Computed values

Ru(cyclo[CCHCHCHCH]) adsorbed on Ru(0001) precovered with 3.9 CN per nm², supercell area of 1.02 nm² by RPBE//rev-vdW-DF2 (remark: the same calculation in rev-vdW-DF2 missed its lab check on clean surfaces) → formation energy (reference species: Ru(s), CH4(g), H2(g)) 6.92 eV
CH3N–TiSi2(131) adsorption system (Strukturbericht C54 substrate, Si/Ti termination, Miller indices in the a < b < c setting) by RPBE//rev-vdW-DF2 (remark: the same calculation in rev-vdW-DF2 missed its lab check) → ΔEf (vs. CH4(g), NH3(g), H2(g)) 0.35 eV
NHN adsorbed on Mo(110) by r2SCAN+rVV10//rev-vdW-DF2 (remark: the same calculation in rev-vdW-DF2 missed its lab check) → E_f (vs. NH3(g), H2(g)) -0.16 eV
adsorbed SiH2Cl on Rh(211) by optB88-vdW//rev-vdW-DF2 (remark: the same calculation in rev-vdW-DF2 missed its lab check; a bond is so stretched that an adsorbate may be little more than its pieces; some starts fell apart, so it may be short-lived) → ΔEf (vs. SiH4(g), HCl(g), H2(g)) -2.98 eV
adsorbed CCCH2CH(O)CC on W(110) by RPBE//rev-vdW-DF2 (remark: the same calculation in rev-vdW-DF2 missed its lab check) → ΔEf (vs. CH4(g), H2O(g), H2(g)) 6.16 eV
peroxide center from intrinsic hole trapping (q = +2) in InGaZnO4 quenched to the amorphous state at 270 K/ps, on atoms within a few Å of an O site at the top of the valence band, originally bonded to Zn at 1.94 Å, Zn at 1.99 Å, Zn at 2.00 Å, In at 2.22 Å, Fermi level at the conduction band minimum, against the perfect film by HISS (remark: a learned potential made the glass; not checked against measurements, and a related check on crystals missed; one site in one model) → energy required to form the defect in charge state +2 4.53 eV
Cl_i defect in amorphous In-Ga-Zn oxide, cation ratio In:Ga:Zn = 1:4:1, site that at charge -1 holds Cl as chloride bridging one Ga cation at 2.40 Å and two In cations at 2.63 and 2.91 Å, Fermi energy at the conduction band bottom, half of one Cl2 molecule as reference by HSE06 hybrid DFT (remark: a learned potential made the glass; not checked against measurements; one site in one model) → energy required to form the defect in charge state -1 -0.84 eV
substitutional nitrogen impurity (N_O) in amorphous In-Ga-Zn-O of composition In:Ga:Zn = 5:1:6, on the site of the oxygen atom that had bonds of 1.83, 1.90 and 2.20 Å to Ga, Zn and In, EF at the bottom of the conduction band, with respect to ½N2 and ½O2 by HISS (remark: a learned potential made the glass; not checked against measurements, and a related check on crystals missed; a single hole may be bound too weakly; one site in one model) → energy required to form the defect in charge state 0 4.18 eV
H interstitial near the interface of pseudomorphic Al0.25Ga0.75N with GaN(0001), 0.1 Å into the Al0.25Ga0.75N from interface 2, the N face, (000-1), of GaN against Al0.25Ga0.75N, bonded to 1 Ga + 1 N at charge +1, bonded to 1 Al + 2 Ga at charge -1, Fermi level at the VBM of GaN, against H2 molecules by HISS (remark: one site in one model; its depth differs with its charge; not checked against measurements) → formation energy of the +1 charge state -1.08 eV
V_O defect in the interface region of a-SiO2 on a-InGaZnO4, interface model 2, a-InGaZnO4 side, 5.2 Å from interface 1, local coordination 1 Ga + 1 In + 2 Zn, Fermi level at the valence band maximum of a-InGaZnO4, O2 molecule reference by r2SCAN meta-GGA (remark: one site in one model; not checked against measurements) → formation energy of the 0 charge state 3.80 eV
Hf(N(CH3)2)4(NH) adsorbed on Hf/N-terminated HfN(100) by rev-vdW-DF2 (remark: this method missed its lab check; the program warned about an electronic state) → formation energy (reference phases: Hf(s), CH4(g), NH3(g), H2(g)) 0.63 eV
near-interfacial oxygen vacancy in the Al2O3/Ge(001) system, 3.5 Å into the amorphous Al2O3 from interface 1, the upper (001) face of Ge against Al2O3, at a site bonded to 3 Al, Fermi level at the VBM of Ge, against O2 molecules by HSE06 hybrid DFT (remark: one site in one model; includes a wider rearrangement of the stack; not converged with the cell's size; a lower structure may be missing; not checked against measurements) → formation energy of the +2 charge state 3.38 eV
an O vacancy holding one H in amorphous Ga-Zn oxide (Ga:Zn = 1:5), mean over 5 sites with 1 Ga + 2 Zn around the site, Fermi level at the conduction band minimum, against ½O2 and ½H2 by HSE06 hybrid DFT (remark: a learned potential made the glass; not checked against measurements) → energy required to form the defect in charge state +1 3.09 eV
SiHCl(ads) on NiSi(111) with Ni/Si termination by optB88-vdW//rev-vdW-DF2 (remark: the same calculation in rev-vdW-DF2 missed its lab check) → ΔEf (vs. SiH4(g), HCl(g), H2(g)) -1.65 eV
nitrogen substituting for oxygen in amorphous indium gallium oxide with In:Ga = 1:1, relative to half a molecule each of N2 and O2, electron chemical potential at the CBM, O site with original nearest neighbours Ga at 1.90, 1.92 Å and In at 2.24 Å by HSE06 (relaxed in HSE06) (remark: a learned potential made the glass; not checked against measurements, and a related check on crystals missed; one site in one model; may include the glass's own relaxation) → energy required to form the defect in charge state 0 4.32 eV, energy required to form the defect in charge state -1 3.37 eV
Al(CH3CH(CH2)CH3)3Cl surface species on the (Al,Rh)-terminated RhAl(110) facet by RPBE//rev-vdW-DF2 (remark: the same calculation in rev-vdW-DF2 missed its lab check) → formation energy (reference phases: Al(s), CH4(g), HCl(g), H2(g)) 9.39 eV